DFT results

Crystal	System	Method	Remark	Result
α-cristobalite SiO2(101) with 4.9 Q3 silanols (single Si-OH) per nm²	reaction O-SiH(NMe2)2* + N2O → O-Si(NMe2)2(OH)* + N2 (oxidant's insertion; following O-H* + SiH(NMe2)3 → O-SiH(NMe2)2* + HNMe2; the grafted Si is bonded to one O of the surface), 1.63 nm² cell	transition-state theory on ωB97M-V//r2SCAN+rVV10	not checked against measurements	log k (base 10, s⁻¹) referenced to the adsorbed state, T = 300 °C -6.6; log k (base 10, s⁻¹) referenced to the adsorbed state, T = 400 °C -3.7
Si(100)-(2×1):H, one H per surface dimer atom	reaction Si-H* + AlMe2(OiPr) → Si-AlMe(OiPr)* + CH4 (ligand exchange on a hydrogen-ended surface), 1.18 nm² cell	transition-state theory on HSE06-D3(BJ)//r2SCAN+rVV10	not checked against measurements	log k (base 10, s⁻¹) referenced to the adsorbed state, T = 100 °C -2.2; log k (base 10, s⁻¹) referenced to the adsorbed state, T = 200 °C 0.9; log k (base 10, s⁻¹) referenced to the adsorbed state, T = 300 °C 3.0; log k (base 10, s⁻¹) referenced to the adsorbed state, T = 400 °C 4.5
RuAl(110) with 1.0 F per nm² on the terrace	etch step *AlF2 + *F → AlF3(g) (the Al is an adatom, and takes F from the terrace), 1.00 nm² cell	transition-state theory on rev-vdW-DF2//r2SCAN+rVV10	not checked against measurements; its electronic state is in doubt; r2SCAN+rVV10's magnetism here may be an artefact; the products lie above the transition state	log10(k/s⁻¹) for barrier crossing at 25 °C 9.8; log10(k/s⁻¹) for barrier crossing at 250 °C 11.1; log10(k/s⁻¹) for barrier crossing at 600 °C 11.8
β-Si3N4(0001) surface with 6.0 NH2/nm² and 6.0 NH/nm²	reaction N-SiH(NMe2)2* + NH3 → N-SiH(NH2)(NMe2)* + HNMe2 (co-reactant's ligand exchange; following N-H* + SiH(NMe2)3 → N-SiH(NMe2)2* + HNMe2; the grafted Si is bonded to one NH of the surface), 1.50 nm² cell	transition-state theory on ωB97M-V//r2SCAN+rVV10 with a CCSD(T) cluster correction	r2SCAN+rVV10 missed its lab check on barriers	log k (base 10, s⁻¹) referenced to the adsorbed state, T = 300 °C -4.3; log k (base 10, s⁻¹) referenced to the adsorbed state, T = 400 °C -2.0
otherwise H-covered Si(001)-2×1, with its top three layers of Ge	reaction Cl* + H* → HCl(g) (recombinative desorption) at neighbouring atoms of two dimers in one row (Ge-Cl and Ge-H), 2.36 nm² cell	transition-state theory on RPBE//r2SCAN+rVV10	r2SCAN+rVV10 missed its lab check on barriers; the saddle may be that of another motion	log10(k/s⁻¹) at 400 °C 3.1; log10(k/s⁻¹) at 600 °C 5.9; log10(k/s⁻¹) at 800 °C 7.6; log10(k/s⁻¹) at 1000 °C 8.8
hydroxylated α-Al2O3 substrate, (0001) face, bridging OH site density 15.3 nm⁻²	reaction O-H* + Ta(NMe2)5 → O-Ta(NMe2)4* + HNMe2 (first ligand exchange), 1.37 nm² cell	transition-state theory on r2SCAN+rVV10	this method missed its lab check on barriers	log k (base 10, s⁻¹) referenced to the adsorbed state, T = 100 °C -2.4; log k (base 10, s⁻¹) referenced to the adsorbed state, T = 200 °C 0.9; log k (base 10, s⁻¹) referenced to the adsorbed state, T = 300 °C 3.1; log k (base 10, s⁻¹) referenced to the adsorbed state, T = 400 °C 4.6
clean tantalum (110) surface	reaction Ru(dmbd)(CO)3 → Ru(dmbd)(CO)2* + CO* (dissociative adsorption; dmbd = 2,3-dimethylbutadiene), 1.23 nm² cell	transition-state theory on rev-vdW-DF2//r2SCAN+rVV10	r2SCAN+rVV10 missed its lab check on barriers	log k (base 10, s⁻¹) referenced to the adsorbed state, T = 100 °C 8.0; log k (base 10, s⁻¹) referenced to the adsorbed state, T = 200 °C 9.0; log k (base 10, s⁻¹) referenced to the adsorbed state, T = 300 °C 9.7; log k (base 10, s⁻¹) referenced to the adsorbed state, T = 400 °C 10.2
clean GaP(110)	reaction Be (adatom) + Ga (top layer) → Be (top layer) + Ga (adatom) (an adatom's exchange into the top layer), 1.25 nm² cell	transition-state theory on RPBE//r2SCAN+rVV10	not checked against measurements	base-10 logarithm of the rate constant (s⁻¹) at 400 °C, with an intermediate as the initial state 8.1; base-10 logarithm of the rate constant (s⁻¹) at 550 °C, with an intermediate as the initial state 9.0; base-10 logarithm of the rate constant (s⁻¹) at 700 °C, with an intermediate as the initial state 9.6
otherwise H-terminated 4H-SiC(0001) with bilayer steps	reaction PH2* → PH* + H* (decomposition of an adsorbed fragment; the group's H moves to a surface C atom that is two bonds from its site) at two neighbouring atoms of a step's edge (C-PH2 and bare C), 2.62 nm² cell	transition-state theory on HSE06-D3(BJ)//r2SCAN+rVV10	r2SCAN+rVV10 missed its lab check on barriers	log10 kIS→TS (k in s⁻¹, IS = start of the path) at 1100 °C 11.2; log10 kIS→TS (k in s⁻¹, IS = start of the path) at 1350 °C 11.5; log10 kIS→TS (k in s⁻¹, IS = start of the path) at 1600 °C 11.7
amorphous InGaZnO4 with a surface OH concentration of 6.9 per nm²	reaction O-H* + Ta(NtBu)(NEt2)3 → O-Ta(NtBu)(NEt2)2* + HNEt2 (first ligand exchange), 1.16 nm² cell	transition-state theory on r2SCAN+rVV10	this method missed its lab check on barriers; crowded by its periodic images; one patch of a glass that a learned potential made	log k (base 10, s⁻¹) referenced to the adsorbed state, T = 100 °C 10.4; log k (base 10, s⁻¹) referenced to the adsorbed state, T = 200 °C 10.7; log k (base 10, s⁻¹) referenced to the adsorbed state, T = 300 °C 10.8; log k (base 10, s⁻¹) referenced to the adsorbed state, T = 400 °C 11.0
hydroxylated β-Ga2O3(010) surface (5.8 terminal OH nm⁻², 5.8 bridging OH nm⁻²)	reaction O-H* + GaMe3 → O-GaMe2* + CH4 (first ligand exchange), 1.37 nm² cell	transition-state theory on ωB97M-V//r2SCAN+rVV10	r2SCAN+rVV10 missed its lab check on barriers	log k (base 10, s⁻¹) referenced to the adsorbed state, T = 300 °C 5.6; log k (base 10, s⁻¹) referenced to the adsorbed state, T = 400 °C 6.7
amorphous Si2N2O terminated with 1.7 NH2, 3.4 OH and 3.4 NH groups per nm²	etch step (*NH)2(*O)SiF + HF(g) + NH3(g) → (*NH)(*O)SiF2 + *NH2 + NH3(g) (HF breaking the Si-N back bond, with NH3 as the proton's relay), at the Si that starts bonded to F at 1.59, O at 1.64, N at 1.69 and N at 1.71 Å, whose 1.71 Å bond breaks, 1.18 nm² cell	transition-state theory on rev-vdW-DF2//r2SCAN+rVV10	r2SCAN+rVV10 missed its lab check on barriers; its edge-sharing tetrahedra may be unusually reactive; one patch of a glass that a learned potential made; one site of one small amorphous model; the surface is metastable, as it has a lower form	decadic logarithm of the barrier-crossing rate constant in s⁻¹ from the adsorbed state at 25 °C 5.2; decadic logarithm of the barrier-crossing rate constant in s⁻¹ from the adsorbed state at 250 °C 7.8; decadic logarithm of the barrier-crossing rate constant in s⁻¹ from the adsorbed state at 600 °C 9.2
Ge(001)-(2×1), bare except at the reaction site	reaction H* + Cl* → HCl(g) (recombinative desorption) at neighbouring atoms of two dimers in one row (Ge-H and Sn-Cl), 2.56 nm² cell	transition-state theory on HSE06-D3(BJ)//r2SCAN+rVV10	r2SCAN+rVV10 missed its lab check on barriers; the products lie above the transition state; the saddle may be that of another motion	log10(k/s⁻¹) at 300 °C 2.5; log10(k/s⁻¹) at 400 °C 4.2; log10(k/s⁻¹) at 500 °C 5.5
clean In2O3(111) surface of the bixbyite phase	ligand transfer O* + BBr3 → O-BBr2* + Br*, which hands Br to a top In atom (originally bonded to 5 O), 1.78 nm² cell	transition-state theory on r2SCAN+rVV10	not checked against measurements; a higher saddle may lie on the way; the barrier may be largely the molecule's release from another site; the ligand ends on another atom; the saddle covers only a later part of the step	common logarithm of the elementary-step rate constant in s⁻¹ at 150 °C, referenced to the adsorbed state 0.9; common logarithm of the elementary-step rate constant in s⁻¹ at 250 °C, referenced to the adsorbed state 3.3; common logarithm of the elementary-step rate constant in s⁻¹ at 350 °C, referenced to the adsorbed state 4.9
amorphous Ta2O5 with a surface OH concentration of 4.7 per nm²	reaction O-H* + AlMe3 → O-AlMe2* + CH4 (first ligand exchange), 1.27 nm² cell	transition-state theory on HSE06-D3(BJ)//r2SCAN+rVV10	r2SCAN+rVV10 missed its lab check on barriers; one patch of a glass that a learned potential made	log k (base 10, s⁻¹) referenced to the adsorbed state, T = 100 °C 7.8; log k (base 10, s⁻¹) referenced to the adsorbed state, T = 200 °C 8.7; log k (base 10, s⁻¹) referenced to the adsorbed state, T = 300 °C 9.3; log k (base 10, s⁻¹) referenced to the adsorbed state, T = 400 °C 9.8
LaF3 (0001) surface	ligand transfer F* + AlCl(CH3)2 → Cl* + AlF(CH3)2, which hands Cl to a top La atom (originally bonded to 9 F), 1.33 nm² cell	transition-state theory on r2SCAN+rVV10	this method missed its lab check on barriers; a higher saddle may lie on the way; a lower path may exist; the products lie above the transition state; the saddle may be that of another motion	common logarithm of the elementary-step rate constant in s⁻¹ at 150 °C, referenced to the adsorbed state 6.3; common logarithm of the elementary-step rate constant in s⁻¹ at 250 °C, referenced to the adsorbed state 7.6; common logarithm of the elementary-step rate constant in s⁻¹ at 350 °C, referenced to the adsorbed state 8.5
AlN(10-10) surface terminated by one NH2 per top-layer Al and one H per top-layer N	reaction N-H* + MgCp2 → N-Mg(C5H5)* + CpH (first ligand exchange), 0.93 nm² cell	transition-state theory on ωB97M-V//r2SCAN+rVV10	r2SCAN+rVV10 missed its lab check on barriers; a higher saddle may lie on the way; the products lie above the transition state	log k (base 10, s⁻¹) referenced to the adsorbed state, T = 100 °C -1.1; log k (base 10, s⁻¹) referenced to the adsorbed state, T = 200 °C 1.9; log k (base 10, s⁻¹) referenced to the adsorbed state, T = 300 °C 3.8; log k (base 10, s⁻¹) referenced to the adsorbed state, T = 400 °C 5.2
hydrogen-terminated Si(001)-2×1 surface with one antimony atom just beneath the reaction site	reaction H* + H* → H2(g) (recombinative desorption) at neighbouring atoms of two dimers in one row (Si-H and Si-H), 2.36 nm² cell	transition-state theory on HSE06-D3(BJ)//r2SCAN+rVV10	r2SCAN+rVV10 missed its lab check on barriers; its electronic state is in doubt	log10(k/s⁻¹) at 400 °C 2.7; log10(k/s⁻¹) at 600 °C 5.2; log10(k/s⁻¹) at 800 °C 6.7; log10(k/s⁻¹) at 1000 °C 7.8